First-principles data

orthorhombic Y2Si (Cmcm) | DFT-r2SCAN | magnetic moment: 0.0 μB/atom
Rb2O2 (Immm) | the study of doping limits (r2SCAN, against HSE06's band edges) | n-type doping limit below the CBM: 1.03 eV | p-type Fermi level limit above E_v: -0.56 eV
hexagonal Al3Nb4C6 (P6_3/mmc) | DFT-r2SCAN | calculated bandgap energy: 0.0 eV
Mn4GaAl (P-1) | DFT-r2SCAN | elongation ratio of the Wulff shape: 1.11 | Wulff shape flatness: 1.05 | mean surface energy of the equilibrium morphology: 1.539 J m⁻² | E_f of a 5 nm nanoparticle: -0.011 eV atom⁻¹ | degree of sphericity of the equilibrium crystal habit: 0.92
Ba2CuO2Br (R-3m) | derived from HSE06, and from the study of self-trapping (r2SCAN, with the carrier's self-interaction removed), with any spin-orbit correction | calculated band gap (including any spin-orbit correction) minus the self-trapped hole level depth: 2.75 eV
triclinic Mn4MgSr7Sb4O24 (P1) | DFT-r2SCAN | magnetic moment: 0.4 μB/atom
orthorhombic SnLi2 (Cmcm) | DFT-r2SCAN | mass density: 3.85 g/cm3 | signed distance to the hull of all other phases (positive above): 34 meV atom⁻¹ | cohesive energy: 2.52 eV atom⁻¹ | density of states at the Fermi level: 0.25 per eV per atom
orthorhombic Ti2Eu3O5 (Immm) | DFT-r2SCAN | shear modulus: 75 GPa | E: 187 GPa
tetragonal In3AgSb2Te2 (P-4m2) | DFT-r2SCAN (remark: no self-trapped carrier was found) | E_ST (hole): 0.00 eV
monoclinic MoGeAs (C2/m), (1 0 -1) surface plane | DFT-r2SCAN | surface formation energy: 1.2 J m⁻²
rhombohedral Tm2GeTe (R-3m), (10-14) surface plane | RPBE (remark: on (10−14), next to Ge and Tm, at a higher saddle than the lowest, with the bond at 1.44 Å) | N2 dissociation TS energy (RPBE): 1.772 eV
Sc6SbS5 (C2/m) | DFT-r2SCAN | shear modulus: 55 GPa | E: 139 GPa
orthorhombic GaScSr2O5 | DFT-r2SCAN | mass density: 4.81 g/cm3 | signed distance to the hull of all other phases (positive above): -30 meV atom⁻¹ | cohesive energy: 5.80 eV atom⁻¹
2H-WS2 (P6_3/mmc), Co_W center | r2SCAN+rVV10, against HSE06's band edges | acceptor CTL w.r.t. VBM: 0.72 eV | depth of the deepest CTL from the closest band edge: 0.72 eV
orthorhombic Sc5Ge2Te2 (Cmce) | r2SCAN+rVV10 | average volume per atom: 22 Å³ per atom
rhombohedral Cu6PtPd12 (R-3) | DFT-r2SCAN | calculated bandgap energy: 0.0 eV